* SnGeZrF8 [No. 8]: r2SCAN+rVV10 harmonic mean of the directional hole effective masses 1.433 mₑ
* Sr2Ag2ZrSe5 [No. 12]: r2SCAN harmonic mean of the directional hole effective masses 0.403 mₑ
* CaGe4O9 [No. 5]: PBEsol (remark: doubtful) harmonic mean of the directional hole effective masses 3.907 mₑ
* NbV3O10 [No. 6]: MS1 harmonic mean of the directional hole effective masses 3.004 mₑ
* LaFI2 [No. 194]: TASK (remark: doubtful: the run may have ended in a false, metastable or unconverged electronic or spin state) harmonic mean of the directional hole effective masses 0.874 mₑ
* Li4Zn2SiGeS8 [C2]: PBEsol (remark: doubtful) harmonic mean of the directional hole effective masses 0.682 mₑ
* ordered NbCoSi0.5Ge0.5 [No. 115]: revTPSS (remark: doubtful) harmonic mean of the directional hole effective masses 0.585 mₑ
* WMo2S6 [No. 8], 2D sheet, number of layers: 2: r2SCAN+D3(BJ) harmonic mean of the directional hole effective masses 1.145 mₑ
* Cs4Cu3AgO4 [No. 42]: PBEsol (remark: doubtful) harmonic mean of the directional hole effective masses 3.348 mₑ
* Sb6S4Te5 [No. 8], 2D sheet, number of layers: 2: LDA harmonic mean of the directional hole effective masses 0.769 mₑ
* PbZnTe2 [P3m1]: r2SCAN harmonic mean of the directional hole effective masses 0.262 mₑ
* Li2UBr6 [No. 163], 2D sheet, 1 monolayer: HSE06+D3(BJ) (remark: not the ground state) harmonic mean of the directional hole effective masses 2.804 mₑ, largest atomic spin magnetic moment 1.952 μ_B
* KNa2P [No. 225]: PBEsol harmonic mean of the directional hole effective masses 0.311 mₑ, modulus of rigidity (Hill average) 15.22 GPa, aggregate Young's modulus Y (VRH) 38.05 GPa, second-order elastic constant C11 42.06 GPa, second-order elastic constant C12 17.03 GPa
* NaMg2AlSe4 [No. 121]: r2SCAN+rVV10 (remark: doubtful) harmonic mean of the directional hole effective masses 1.648 mₑ
* SrMg5Te5Se [No. 8]: r2SCAN harmonic mean of the directional hole effective masses 0.382 mₑ, energy of mixing ΔE_mix (reference states: SrMg5Te6 and SrMg5Se6, both in space group C2/m) 14.49 meV atom⁻¹
* PH4Br [P4/nmm], sheet, 1 layer: GLLB-SC harmonic mean of the directional hole effective masses 1.603 mₑ
* yttrium indium oxide [No. 62]: PBEsol harmonic mean of the directional hole effective masses 1.188 mₑ, modulus of rigidity (Hill average) 57.90 GPa, aggregate Young's modulus Y (VRH) 154.7 GPa, isotropic Poisson ratio (VRH) 0.336, polycrystalline P-wave velocity 5.997 km s⁻¹
* Sc3InGa2Al4N10 [C2]: r2SCAN (remark: doubtful) harmonic mean of the directional hole effective masses 1.220 mₑ
* Sr3Ca3HfO8 [No. 12]: r2SCAN (remark: doubtful) harmonic mean of the directional hole effective masses 1.212 mₑ
* ordered Al0.25Ga0.75Te0.25S0.5Se0.25 [No. 8]: r2SCAN+D3(BJ) harmonic mean of the directional hole effective masses 0.380 mₑ
* CaMg2S3 [No. 164]: r2SCAN harmonic mean of the directional hole effective masses 0.558 mₑ
* KLiSeO4 [No. 44]: PBEsol (remark: doubtful) harmonic mean of the directional hole effective masses 2.288 mₑ
* ordered SrS0.25Te0.625Se0.125 [No. 71]: r2SCAN harmonic mean of the directional hole effective masses 0.432 mₑ, energy of mixing ΔE_mix (reference states: Sr4SSe3 and Sr4STe3, both in space group Cmmm) 22.32 meV atom⁻¹
* ThSe2Cl2 [C2/m]: r2SCAN+D3(BJ) (remark: doubtful) harmonic mean of the directional hole effective masses 1.204 mₑ